Simulation summary

HSE06 predicts that Zn on Si's site next to Zn on Si's site in diamond cubic Si (Fd-3m) (charge +1, spin 1/2, about C2h symmetry, nucleus: Si with 4 Si at 2.35 to 2.36 Å, 3.79 Å from the atom with the most spin, mean of 4 alike) (remark: probably depends on the cell's size; sensitive to the k-mesh; the isotropic part lacks core polarization) has a Fermi-contact hyperfine coupling a for silicon-29 of -3.46 MHz and a b(²⁹Si) (A∥ = a + 2b) of -2.90 MHz.

r2SCAN on HSE06 geometries predicts that a Fe interstitial defect in β-silicon nitride (charge +2, spin 2, about Ci symmetry, nucleus: Si with 4 N at 1.72 to 1.78 Å, 3.47 Å from the atom with the most spin, mean of 2 alike, the highest in isotropic coupling's size of 3 such) (remark: the isotropic part lacks core polarization) has a Fermi-contact hyperfine coupling a for silicon-29 of 0.65 MHz and a b(²⁹Si) (A∥ = a + 2b) of -0.32 MHz.

DD-PBE0 on HSE06 geometries predicts that C on Si's site next to interstitial Cu in α-quartz SiO2 (P3221) (charge +2, spin 1/2, about C1 symmetry, nucleus: Si with 4 O at 1.59 to 1.68 Å and 1 Cu at 2.61 Å, 2.61 Å from the atom with the most spin) (remark: the isotropic part lacks core polarization) has a Fermi-contact hyperfine coupling a for silicon-29 of 5.96 MHz and a b(²⁹Si) (A∥ = a + 2b) of -0.72 MHz.

DD-PBE0 on HSE06 geometries gives C-site F neighboring a missing C atom in 4H-silicon carbide (4H polytype, charge +2, spin 1/2, on the quasi-cubic site of C and the quasi-cubic site of C, about C1 symmetry, nucleus: Si with 2 C at 2.01 to 2.04 Å and 3 Si at 2.35 to 2.65 Å, 2.65 Å from the atom with the most spin) (remark: the isotropic part lacks core polarization) a Fermi-contact hyperfine coupling a for silicon-29 of 75.1 MHz and a b(²⁹Si) (A∥ = a + 2b) of -8.94 MHz.